ordered Cd₀.₂₅Hg₀.₇₅Se₀.₅S₀.₅ in Cmm2 / Stillinger-Weber (force field) / K_0: 59 GPa
scandium palladium silicide ScPdSi in P6̄m2 / PET-MAD-S 1.6 (machine-learned potential) / K_0: 116 GPa